Simulation summary

According to LDA, neutral V_{In} (site 4 of 4) in In4GaP5 (Cm, No. 8) (30-site supercell) (remark: doubtful) has a cell spin magnetic moment of 0.975 μB.

At the PBEsol+D3 level, As substituting for Se (site 2 of 2) in In4TeSe2S (P3m1) (25% As) (remark: doubtful) shows a cell spin magnetic moment of 0.129 μB and a maximum local spin moment of 0.056 μB.

According to TPSS, S_{F} in elpasolite Cs2NaYF6 (Fm-3m, No. 225) (x_S = 16.7%) has a cell spin magnetic moment of 1 μB and a maximum local spin moment of 0.668 μB.

At the r²SCAN level, Cu_{Hg} in Cd2HgZnSe4 (P1, No. 1) (1-in-4 replacement) (remark: doubtful: the moment doesn't fit the electron count, so bands are partly filled on this k-mesh) shows a cell spin magnetic moment of 0.682 μB and a maximum local spin moment of 0.228 μB.

At the PBEsol level, neutral V_{N} in CuAu-ordered AlGaN2 (P-4m2, No. 115) (32-site supercell) shows a cell spin magnetic moment of 0.947 μB and a maximum local spin moment of 0.057 μB.

According to LDA, Cd_{Ga} (next to 1 Ga and 3 S) in Ga2SeS (R3m, No. 160) (x_Cd = 12.5%) (remark: doubtful) has a cell spin magnetic moment of 0.000 μB and a maximum local spin moment of 0.000 μB.

According to LDA, Se substituting for Cl in KCl (Immm) (under -1% of biaxial strain in the (110) plane, 1 in 16) has a cell spin magnetic moment of 1 μB and a maximum local spin moment of 0.482 μB.

At the r²SCAN level, Sn substituting for V in NbVO5 (Pnma) (1 in 4) (remark: doubtful) shows a cell spin magnetic moment of 0.037 μB and a maximum local spin moment of 0.073 μB.